Computed values

Within PBE0-D3(BJ)//ωB97X-D3(BJ), the appearance of F⁺ from gaseous ZnFI under electron impact (co-products: ZnI + 2 e⁻) (remark: not checked against measurements) is found to have a thermochemical threshold at 0 K of 22.35 eV.

monoclinic (P21/c) Hf0.5Zr0.5O2 with C on 6.25% of the cation sites (stress-free, one quasi-random Hf15Zr15C2O64 cell) was studied in HSE06 hybrid DFT (remark: not checked against measurements), where its theoretical bandgap energy (counting any defect levels) equals 5.57 eV.

Within r2SCAN on r2SCAN+rVV10 geometries, a surface N atom (bonded to 2 H and Si, and to Hf of the adsorbate; donating an H bond to N; 0.1 Å above the adsorbate-free surface's top heavy atom; one of 2 alike) beside the adsorbed product of the step Hf-N-H* + SiH2I2 → Hf-N-SiH2I* + HI (earlier: HfCl4 binds at N-H and loses Cl as HCl, then NH3 replaces the grafted group's Cl with NH2, releasing HCl (three times)) on β-Si3N4(0001) with 6.0 NH2 and 6.0 NH per nm² (coverage 0.67 per nm²) (remark: the product may have lower forms) is found to have an initial-state Bader charge of N (no core hole) of -1.63 e, a Bader charge on core-ionised N, counting the hole's positive charge of -1.45 e and a spread of the N 1s initial-state shifts across like atoms (highest minus lowest) of 0.20 eV.

Within harmonic transition-state theory on optB88-vdW//rev-vdW-DF2, cleavage of CH₃OH* into CH₃* and OH* on γ-TiAl(110) terminated by Al (remark: the same calculation in rev-vdW-DF2 missed its lab check on barriers; the program warned about an electronic state) is found to have a log10 of the forward rate constant in s⁻¹ at 200 °C of 3.9, a log10 of the forward rate constant in s⁻¹ at 300 °C of 5.6, a log10 of the forward rate constant in s⁻¹ at 400 °C of 6.9, a log10 kb (s⁻¹ per site, unit coverages) at 300 °C of -6.4 and a log10 of the reactive sticking coefficient at 300 °C of -4.3.